Calculated properties

r²SCAN shifted to the HSE06 gap gives Rb3NpF6 (C2) a theoretical onset above band gap of 2.00 eV, an onset of direct absorption at 10 per μm of 4.82 eV, a direct absorption at 589 nm of 0.00 per μm and an efficiency of an ideal solar cell 0.5 μm thick by direct absorption of 2.3 %.
r²SCAN+rVV10 shifted to the HSE06 gap predicts that Cu2BrCl3 (C2/m) has a theoretical onset above band gap of 0.73 eV, an onset of direct absorption at 10 per μm of 2.64 eV, a direct absorption at 589 nm of 0.00 per μm and an efficiency of an ideal solar cell 0.5 μm thick by direct absorption of 8.0 %.